Relaxed structures from a DFT study of AlEt3 adsorbed on bare monoclinic HfO2(001)

They can include metastable forms and reference structures, such as a clean host or a free molecule. Learned potentials proposed many of the starting structures, and made any amorphous part.

A slab (AlC6H15Hf32O64), relaxed in r2SCAN+rVV10 with the first 24 atoms held:
118
Lattice="10.179 0 0 0 10.3684 0 0 0 31" pbc="T T F"
O 4.043 3.686 5
O 9.132 3.686 5
O 4.043 8.87 5
O 9.132 8.87 5
O 1.29 1.035 5.263
O 6.38 1.035 5.263
O 1.29 6.219 5.263
O 6.38 6.219 5.263
Hf 2.806 4.949 5.895
Hf 7.896 4.949 5.895
Hf 2.806 10.133 5.895
Hf 7.896 10.133 5.895
Hf 0.106 2.399 6.099
Hf 5.196 2.399 6.099
Hf 0.106 7.583 6.099
Hf 5.196 7.583 6.099
O 1.55 3.67 6.667
O 6.64 3.67 6.667
O 1.55 8.854 6.667
O 6.64 8.854 6.667
O 3.633 1.3 6.998
O 8.723 1.3 6.998
O 3.633 6.484 6.998
O 8.723 6.484 6.998
O 3.925 3.968 7.6
O 9.02 3.966 7.586
O 3.925 9.15 7.595
O 9.018 9.152 7.585
O 0.871 1.607 7.986
O 5.958 1.609 7.995
O 0.87 6.792 7.991
O 5.953 6.795 8.001
Hf 2.46 2.82 8.476
Hf 7.558 2.817 8.467
Hf 2.464 8.001 8.476
Hf 7.555 8.003 8.463
Hf 4.745 0.235 8.816
Hf 9.832 0.24 8.812
Hf 4.743 5.42 8.828
Hf 9.836 5.42 8.816
O 1.24 4.195 9.281
O 6.339 4.201 9.268
O 1.238 9.377 9.277
O 6.329 9.375 9.275
O 3.191 1.314 9.729
O 8.285 1.325 9.727
O 3.184 6.497 9.74
O 8.278 6.507 9.729
O 3.591 3.858 10.222
O 8.697 3.867 10.191
O 3.583 9.026 10.216
O 8.675 9.047 10.186
O 0.468 1.015 10.635
O 5.531 0.972 10.664
O 5.519 6.148 10.69
O 0.449 6.187 10.655
Hf 7.142 4.946 11.105
Hf 2.053 4.976 11.121
Hf 7.123 10.117 11.11
Hf 2.061 10.159 11.099
Hf 9.38 7.554 11.449
Hf 4.327 2.368 11.475
Hf 9.43 2.387 11.456
Hf 4.289 7.526 11.506
O 5.979 3.517 11.879
O 0.88 3.562 11.923
O 5.923 8.713 11.904
O 0.802 8.798 11.908
O 7.933 1.239 12.338
O 7.912 6.415 12.349
O 2.841 1.244 12.356
O 2.795 6.419 12.385
O 8.31 3.898 12.903
O 3.15 9.108 12.927
O 8.251 9.075 12.886
O 3.223 3.888 12.979
O 0.133 1.529 13.265
O 5.213 1.545 13.295
O 0.094 6.745 13.27
O 5.147 6.732 13.362
Hf 6.755 2.75 13.761
Hf 1.619 2.769 13.815
Hf 6.688 7.945 13.796
Hf 1.521 8.064 13.761
Hf 9.041 0.251 14.015
Hf 3.997 0.228 14.082
Hf 9.073 5.434 14.068
Hf 4.02 5.327 14.177
O 0.451 4.158 14.632
O 5.676 4.201 14.557
O 5.609 9.399 14.597
O 0.366 9.378 14.668
O 7.855 1.516 14.949
O 7.795 6.68 14.934
O 2.645 6.838 14.947
O 2.753 1.516 14.952
H 3.606 3.69 15.771
H 3.129 9.234 15.894
H 10.023 7.152 16.196
C 3.529 4.535 16.482
H 10.05 5.41 16.596
Al 2.897 6.534 16.699
H 5.209 7.766 16.669
H 2.537 4.313 16.912
C 3.655 9.252 16.878
H 4.39 10.067 16.854
C 10.111 6.425 17.014
H 5.605 4.488 17.131
C 4.26 7.883 17.205
C 4.615 4.295 17.544
H 9.215 6.572 17.624
H 2.863 9.546 17.57
C 1.246 6.607 17.779
H 4.596 3.272 17.927
H 1.23 7.587 18.272
H 4.517 7.864 18.269
H 4.483 4.963 18.4
H 1.293 5.882 18.602

A slab (AlC6H15Hf32O64), relaxed in r2SCAN+rVV10 with the first 24 atoms held:
118
Lattice="10.179 0 0 0 10.3684 0 0 0 31" pbc="T T F"
O 4.043 3.686 5
O 9.132 3.686 5
O 4.043 8.87 5
O 9.132 8.87 5
O 1.29 1.035 5.263
O 6.38 1.035 5.263
O 1.29 6.219 5.263
O 6.38 6.219 5.263
Hf 2.806 4.949 5.895
Hf 7.896 4.949 5.895
Hf 2.806 10.133 5.895
Hf 7.896 10.133 5.895
Hf 0.106 2.399 6.099
Hf 5.196 2.399 6.099
Hf 0.106 7.583 6.099
Hf 5.196 7.583 6.099
O 1.55 3.67 6.667
O 6.64 3.67 6.667
O 1.55 8.854 6.667
O 6.64 8.854 6.667
O 3.633 1.3 6.998
O 8.723 1.3 6.998
O 3.633 6.484 6.998
O 8.723 6.484 6.998
O 3.925 3.966 7.595
O 9.018 3.968 7.585
O 3.924 9.152 7.6
O 9.02 9.151 7.586
O 0.87 1.608 7.991
O 5.953 1.611 8.002
O 0.871 6.792 7.986
O 5.958 6.793 7.995
Hf 2.464 2.817 8.476
Hf 7.554 2.819 8.463
Hf 2.459 8.005 8.476
Hf 7.558 8.001 8.467
Hf 4.743 0.236 8.828
Hf 9.836 0.236 8.816
Hf 4.745 5.42 8.816
Hf 9.832 5.425 8.813
O 1.238 4.194 9.277
O 6.329 4.192 9.275
O 1.24 9.38 9.281
O 6.339 9.386 9.268
O 3.184 1.313 9.74
O 8.277 1.323 9.729
O 3.191 6.499 9.73
O 8.284 6.509 9.727
O 3.583 3.842 10.216
O 8.674 3.863 10.186
O 3.591 9.043 10.222
O 8.696 9.052 10.191
O 0.468 6.2 10.635
O 0.448 1.003 10.654
O 5.518 0.964 10.691
O 5.53 6.157 10.664
Hf 7.123 4.933 11.11
Hf 2.061 4.975 11.099
Hf 7.141 10.13 11.106
Hf 2.053 10.161 11.122
Hf 9.379 2.37 11.449
Hf 4.288 2.342 11.506
Hf 4.326 7.552 11.475
Hf 9.43 7.572 11.456
O 5.923 3.528 11.903
O 0.801 3.614 11.907
O 0.879 8.748 11.923
O 5.978 8.701 11.879
O 7.911 1.231 12.349
O 7.932 6.423 12.338
O 2.792 1.237 12.384
O 2.84 6.429 12.357
O 3.149 3.925 12.927
O 8.251 3.891 12.885
O 8.31 9.083 12.903
O 3.222 9.075 12.98
O 0.093 1.562 13.27
O 0.132 6.714 13.266
O 5.212 6.729 13.296
O 5.145 1.549 13.363
Hf 6.687 2.762 13.796
Hf 1.521 2.88 13.759
Hf 6.755 7.933 13.761
Hf 1.617 7.956 13.815
Hf 9.041 5.435 14.014
Hf 9.071 0.251 14.069
Hf 3.995 5.413 14.083
Hf 4.02 0.143 14.18
O 5.608 4.215 14.595
O 0.448 9.343 14.633
O 5.676 9.385 14.556
O 0.367 4.195 14.667
O 7.794 1.497 14.935
O 2.643 1.653 14.947
O 7.854 6.7 14.949
O 2.753 6.705 14.952
H 3.603 8.879 15.776
H 3.116 4.056 15.878
H 10.019 1.984 16.203
C 3.533 9.729 16.483
H 10.057 0.24 16.588
Al 2.897 1.359 16.699
H 5.204 2.602 16.66
H 4.378 4.899 16.831
C 3.645 4.083 16.86
H 2.542 9.511 16.919
C 10.112 1.251 17.015
H 5.611 9.68 17.127
C 4.255 2.718 17.196
C 4.622 9.489 17.542
H 9.216 1.387 17.627
H 2.854 4.38 17.552
C 1.247 1.431 17.78
H 4.602 8.466 17.927
H 1.229 2.409 18.279
H 4.512 2.707 18.261
H 4.494 10.158 18.399
H 1.294 0.702 18.6

A slab (AlC6H15Hf32O64), relaxed in r2SCAN+rVV10 with the first 24 atoms held:
118
Lattice="10.179 0 0 0 10.3684 0 0 0 31" pbc="T T F"
O 4.043 3.686 5
O 9.132 3.686 5
O 4.043 8.87 5
O 9.132 8.87 5
O 1.29 1.035 5.263
O 6.38 1.035 5.263
O 1.29 6.219 5.263
O 6.38 6.219 5.263
Hf 2.806 4.949 5.895
Hf 7.896 4.949 5.895
Hf 2.806 10.133 5.895
Hf 7.896 10.133 5.895
Hf 0.106 2.399 6.099
Hf 5.196 2.399 6.099
Hf 0.106 7.583 6.099
Hf 5.196 7.583 6.099
O 1.55 3.67 6.667
O 6.64 3.67 6.667
O 1.55 8.854 6.667
O 6.64 8.854 6.667
O 3.633 1.3 6.998
O 8.723 1.3 6.998
O 3.633 6.484 6.998
O 8.723 6.484 6.998
O 3.923 3.967 7.602
O 9.02 3.966 7.584
O 3.926 9.15 7.594
O 9.018 9.153 7.586
O 0.87 1.609 7.986
O 5.959 1.606 7.995
O 0.87 6.792 7.99
O 5.954 6.794 8.001
Hf 2.458 2.821 8.479
Hf 7.559 2.815 8.465
Hf 2.464 8.001 8.476
Hf 7.554 8.003 8.463
Hf 4.745 0.235 8.816
Hf 9.833 0.241 8.814
Hf 4.743 5.42 8.826
Hf 9.834 5.421 8.815
O 1.238 4.196 9.284
O 6.336 4.197 9.269
O 1.241 9.381 9.276
O 6.326 9.372 9.279
O 3.191 1.313 9.731
O 8.285 1.325 9.726
O 3.186 6.495 9.734
O 8.275 6.508 9.729
O 3.587 3.857 10.23
O 8.696 3.868 10.186
O 3.586 9.025 10.215
O 8.674 9.048 10.187
O 0.471 1.02 10.637
O 0.447 6.191 10.649
O 5.529 0.97 10.667
O 5.518 6.147 10.691
Hf 7.136 4.937 11.104
Hf 2.054 4.987 11.121
Hf 7.122 10.116 11.112
Hf 2.064 10.161 11.1
Hf 9.376 7.553 11.449
Hf 4.322 2.363 11.48
Hf 9.433 2.392 11.455
Hf 4.296 7.53 11.505
O 5.973 3.51 11.881
O 0.873 3.583 11.935
O 5.928 8.714 11.918
O 0.8 8.797 11.898
O 7.939 1.234 12.335
O 7.906 6.407 12.35
O 2.836 1.249 12.362
O 2.788 6.443 12.367
O 8.307 3.882 12.884
O 3.153 9.116 12.92
O 8.251 9.071 12.891
O 3.218 3.905 13.001
O 0.133 1.547 13.269
O 5.209 1.536 13.305
O 0.093 6.742 13.261
O 5.154 6.73 13.372
Hf 1.534 8.05 13.739
Hf 6.766 2.726 13.758
Hf 1.6 2.802 13.831
Hf 6.686 7.954 13.813
Hf 9.06 0.243 14.01
Hf 9.056 5.432 14.041
Hf 3.975 0.236 14.096
Hf 4.047 5.316 14.201
O 5.713 4.195 14.555
O 0.39 9.377 14.649
O 5.585 9.388 14.613
O 0.419 4.187 14.658
O 7.862 1.492 14.946
O 7.84 6.701 14.95
O 2.64 6.805 14.923
O 2.742 1.553 14.952
H 3.022 9.206 15.763
H 3.692 3.694 15.86
C 3.635 4.578 16.524
Al 2.771 6.507 16.688
H 5.008 7.81 16.826
C 3.451 9.299 16.789
H 4.198 10.106 16.778
H 2.693 4.325 17.041
H 5.75 4.696 17.046
H 0.401 5.676 16.951
H 0.129 8.235 16.99
C 4.01 7.955 17.261
H 2.601 9.649 17.376
C 4.799 4.465 17.525
C 1.027 6.324 17.584
C 0.286 7.634 17.89
H 4.871 3.464 17.958
H 9.48 7.464 18.335
H 4.163 8.006 18.343
H 4.673 5.168 18.353
H 1.148 5.753 18.515
H 0.852 8.253 18.591

A slab (AlC6H15Hf32O64), relaxed in r2SCAN+rVV10 with the first 24 atoms held:
118
Lattice="10.179 0 0 0 10.3684 0 0 0 31" pbc="T T F"
O 4.043 3.686 5
O 9.132 3.686 5
O 4.043 8.87 5
O 9.132 8.87 5
O 1.29 1.035 5.263
O 6.38 1.035 5.263
O 1.29 6.219 5.263
O 6.38 6.219 5.263
Hf 2.806 4.949 5.895
Hf 7.896 4.949 5.895
Hf 2.806 10.133 5.895
Hf 7.896 10.133 5.895
Hf 0.106 2.399 6.099
Hf 5.196 2.399 6.099
Hf 0.106 7.583 6.099
Hf 5.196 7.583 6.099
O 1.55 3.67 6.667
O 6.64 3.67 6.667
O 1.55 8.854 6.667
O 6.64 8.854 6.667
O 3.633 1.3 6.998
O 8.723 1.3 6.998
O 3.633 6.484 6.998
O 8.723 6.484 6.998
O 3.93 3.966 7.586
O 9.012 3.966 7.601
O 3.925 9.15 7.589
O 9.014 9.152 7.595
O 0.873 1.601 7.99
O 5.963 1.601 7.981
O 0.87 6.787 7.991
O 5.964 6.786 7.987
Hf 2.469 2.812 8.466
Hf 7.549 2.815 8.475
Hf 2.462 8.002 8.468
Hf 7.553 8.001 8.475
Hf 4.745 0.239 8.813
Hf 9.831 0.24 8.819
Hf 4.747 5.42 8.815
Hf 9.834 5.422 8.823
O 1.235 4.181 9.28
O 6.327 4.186 9.291
O 1.226 9.364 9.291
O 6.319 9.363 9.289
O 3.2 1.321 9.722
O 8.286 1.321 9.722
O 3.194 6.505 9.725
O 8.28 6.502 9.739
O 3.604 3.865 10.187
O 8.684 3.871 10.229
O 3.576 9.042 10.197
O 8.672 9.036 10.211
O 5.566 1.019 10.627
O 0.453 0.998 10.665
O 0.454 6.178 10.661
O 5.546 6.191 10.652
Hf 2.049 4.945 11.102
Hf 7.137 4.964 11.124
Hf 2.031 10.117 11.115
Hf 7.139 10.148 11.109
Hf 4.35 2.388 11.454
Hf 9.433 2.395 11.481
Hf 4.293 7.549 11.461
Hf 9.393 7.537 11.486
O 0.876 3.56 11.934
O 5.975 3.558 11.94
O 0.805 8.755 11.945
O 5.854 8.822 11.937
O 2.85 1.239 12.329
O 7.952 1.252 12.337
O 2.823 6.397 12.349
O 7.895 6.421 12.379
O 3.245 3.863 12.875
O 3.132 9.062 12.903
O 8.213 9.09 12.901
O 8.297 3.915 13.017
O 5.243 1.522 13.26
O 0.133 1.573 13.309
O 0.083 6.708 13.311
O 5.197 6.717 13.264
Hf 1.728 2.701 13.76
Hf 6.724 2.769 13.838
Hf 1.573 7.942 13.838
Hf 6.604 8.042 13.805
Hf 3.998 0.208 14.006
Hf 9.081 0.22 14.013
Hf 3.976 5.406 14.049
Hf 8.93 5.524 14.174
O 5.516 4.152 14.637
O 0.429 9.369 14.643
O 0.779 4.211 14.68
O 5.442 9.354 14.716
O 2.775 1.439 14.939
O 7.791 1.381 14.934
O 2.791 6.725 14.927
O 7.709 6.844 14.952
H 7.623 4.299 15.614
H 0.07 7.423 15.888
H 3.199 3.712 16.1
H 8.693 3.092 16.24
C 8.523 4.175 16.258
Al 0.384 4.721 16.371
C 0.197 6.696 16.701
C 3.019 4.012 17.147
H 3.269 5.072 17.247
H 9.41 6.787 17.213
H 2.273 7.221 17.176
H 1.39 2.64 17.511
C 1.569 3.72 17.573
C 7.98 4.598 17.636
H 7.583 5.612 17.596
C 1.291 7.23 17.647
H 3.763 3.443 17.712
H 7.183 3.931 17.973
H 1.079 8.258 17.956
H 8.759 4.58 18.406
H 1.448 3.986 18.628
H 1.355 6.625 18.555

A slab (AlC6H15Hf32O64), relaxed in r2SCAN+rVV10 with the first 24 atoms held:
118
Lattice="10.179 0 0 0 10.3684 0 0 0 31" pbc="T T F"
O 4.043 3.686 5
O 9.132 3.686 5
O 4.043 8.87 5
O 9.132 8.87 5
O 1.29 1.035 5.263
O 6.38 1.035 5.263
O 1.29 6.219 5.263
O 6.38 6.219 5.263
Hf 2.806 4.949 5.895
Hf 7.896 4.949 5.895
Hf 2.806 10.133 5.895
Hf 7.896 10.133 5.895
Hf 0.106 2.399 6.099
Hf 5.196 2.399 6.099
Hf 0.106 7.583 6.099
Hf 5.196 7.583 6.099
O 1.55 3.67 6.667
O 6.64 3.67 6.667
O 1.55 8.854 6.667
O 6.64 8.854 6.667
O 3.633 1.3 6.998
O 8.723 1.3 6.998
O 3.633 6.484 6.998
O 8.723 6.484 6.998
O 3.934 3.961 7.567
O 9.019 3.967 7.584
O 3.925 9.153 7.581
O 9.009 9.155 7.604
O 0.876 1.589 7.987
O 5.964 1.582 8.004
O 0.875 6.786 7.979
O 5.971 6.777 7.972
Hf 2.472 2.81 8.459
Hf 7.564 2.8 8.461
Hf 2.461 8.008 8.472
Hf 7.56 7.982 8.476
Hf 4.749 0.21 8.837
Hf 9.832 0.24 8.833
Hf 4.766 5.403 8.793
Hf 9.829 5.43 8.81
O 1.227 4.177 9.273
O 6.337 4.17 9.277
O 1.205 9.348 9.325
O 6.297 9.304 9.346
O 3.183 1.291 9.745
O 8.27 1.312 9.74
O 3.208 6.471 9.702
O 8.28 6.486 9.706
O 3.599 3.814 10.134
O 3.579 9.017 10.149
O 8.685 3.852 10.184
O 8.671 9.047 10.222
O 0.468 1.052 10.65
O 5.583 6.184 10.631
O 0.488 6.253 10.628
O 5.507 0.953 10.703
Hf 2.093 4.996 11.04
Hf 7.133 4.923 11.098
Hf 7.11 10.1 11.148
Hf 2.077 10.189 11.114
Hf 4.259 2.348 11.494
Hf 9.393 2.384 11.471
Hf 4.308 7.526 11.454
Hf 9.498 7.627 11.496
O 5.911 3.506 11.891
O 0.751 3.724 11.948
O 0.807 8.933 12.042
O 5.788 8.897 12.118
O 7.922 1.215 12.345
O 7.977 6.439 12.308
O 2.808 6.453 12.301
O 2.722 1.315 12.418
O 3.17 3.963 12.692
O 3.25 8.981 12.701
O 8.23 3.889 12.861
O 8.243 9.054 12.918
O 0.104 1.593 13.337
O 5.216 6.625 13.269
O 0.169 6.85 13.322
O 5.124 1.487 13.41
Hf 1.575 2.975 13.694
Hf 6.649 2.777 13.782
Hf 6.824 7.714 13.793
Hf 9.14 5.418 13.944
Hf 1.713 8.101 13.864
Hf 8.988 0.291 14.041
Hf 4.41 10.062 13.956
Hf 3.912 5.293 14.098
O 0.368 4.21 14.63
O 5.586 4.191 14.598
O 5.85 9.09 14.832
O 0.258 9.366 14.833
O 7.756 1.513 14.935
O 2.75 6.745 14.854
O 7.891 6.513 14.969
O 2.805 9.884 15.083
H 3.83 2.647 15.47
C 2.988 3.347 15.524
H 2.135 2.746 15.904
H 0.134 1.936 16.121
Al 1.365 9.924 16.21
H 4.053 5.07 16.465
C 3.233 4.352 16.659
C 0.498 1.216 16.872
H 2.341 4.943 16.859
H 1.252 7.521 17.072
H 3.728 8.021 17.068
H 8.801 0.08 17.184
H 1.162 1.812 17.509
C 1.635 8.457 17.502
H 3.561 3.86 17.579
C 9.464 0.77 17.72
C 3.094 8.24 17.931
H 8.842 1.615 18.026
H 1.011 8.624 18.389
H 3.51 9.129 18.416
H 9.79 0.246 18.619
H 3.207 7.412 18.639

A slab (AlC6H15Hf32O64), relaxed in r2SCAN+rVV10 with the first 24 atoms held:
118
Lattice="10.179 0 0 0 10.3684 0 0 0 31" pbc="T T F"
O 4.043 3.686 5
O 9.132 3.686 5
O 4.043 8.87 5
O 9.132 8.87 5
O 1.29 1.035 5.263
O 6.38 1.035 5.263
O 1.29 6.219 5.263
O 6.38 6.219 5.263
Hf 2.806 4.949 5.895
Hf 7.896 4.949 5.895
Hf 2.806 10.133 5.895
Hf 7.896 10.133 5.895
Hf 0.106 2.399 6.099
Hf 5.196 2.399 6.099
Hf 0.106 7.583 6.099
Hf 5.196 7.583 6.099
O 1.55 3.67 6.667
O 6.64 3.67 6.667
O 1.55 8.854 6.667
O 6.64 8.854 6.667
O 3.633 1.3 6.998
O 8.723 1.3 6.998
O 3.633 6.484 6.998
O 8.723 6.484 6.998
O 3.927 3.971 7.574
O 9.024 3.963 7.591
O 3.922 9.14 7.589
O 9.018 9.159 7.591
O 0.872 1.6 7.987
O 5.96 1.602 7.976
O 0.872 6.779 8.004
O 5.956 6.795 7.999
Hf 2.474 2.808 8.461
Hf 7.563 2.802 8.468
Hf 2.457 8.005 8.48
Hf 7.562 7.991 8.465
Hf 4.763 0.22 8.803
Hf 9.821 0.253 8.818
Hf 4.74 5.419 8.816
Hf 9.845 5.4 8.834
O 6.359 4.222 9.245
O 1.215 4.137 9.332
O 6.325 9.335 9.296
O 1.218 9.376 9.297
O 3.207 1.301 9.712
O 8.255 1.276 9.688
O 3.169 6.493 9.742
O 8.281 6.484 9.736
O 3.61 3.855 10.129
O 8.723 3.853 10.198
O 3.555 9.017 10.205
O 8.667 9.015 10.2
O 5.581 0.983 10.591
O 0.478 1.062 10.672
O 5.495 6.148 10.7
O 0.438 6.171 10.699
Hf 2.092 4.971 11.115
Hf 7.152 4.955 11.082
Hf 2.034 10.132 11.101
Hf 7.156 10.161 11.097
Hf 4.377 2.386 11.389
Hf 9.551 2.502 11.539
Hf 4.262 7.527 11.516
Hf 9.35 7.532 11.482
O 6.066 3.455 11.793
O 0.732 8.8 11.929
O 5.792 8.873 11.953
O 0.929 3.692 12.124
O 2.864 1.267 12.322
O 8.056 1.298 12.302
O 7.76 6.507 12.341
O 2.769 6.388 12.409
O 3.442 3.809 12.755
O 8.314 3.974 12.89
O 3.083 9.075 12.877
O 8.186 9.14 12.884
O 5.31 1.474 13.18
O 0.216 1.682 13.405
O 10.16 6.713 13.404
O 5.075 6.798 13.376
Hf 6.827 2.695 13.697
Hf 1.984 2.666 13.807
Hf 1.475 8.027 13.799
Hf 6.559 8.082 13.791
Hf 4.088 0.148 13.949
Hf 9.118 0.273 13.979
Hf 4.031 5.251 14.143
Hf 8.714 5.604 14.153
O 5.689 4.141 14.43
O 0.367 9.388 14.682
O 5.47 9.377 14.782
O 7.803 1.377 14.902
O 2.91 1.323 14.952
O 2.26 4.283 15.005
O 2.531 6.892 15.031
O 7.585 6.908 15.012
H 10.101 2.429 15.616
H 7.922 3.946 15.981
C 8.983 4.286 15.964
H 5.293 5.264 16.209
Al 2.363 5.612 16.265
C 9.854 3.12 16.429
H 4.774 7.689 16.609
C 4.357 5.543 16.705
H 0.619 3.464 16.846
H 8.962 5.048 16.76
H 9.939 7.291 16.784
H 9.367 2.504 17.19
C 4.59 6.921 17.362
H 1.144 8.156 17.421
H 4.294 4.752 17.47
C 0.464 7.324 17.623
C 1.216 5.995 17.803
H 0.51 5.199 18.045
H 5.455 6.901 18.03
H 3.735 7.26 17.952
H 10.058 7.589 18.508
H 1.872 6.069 18.679
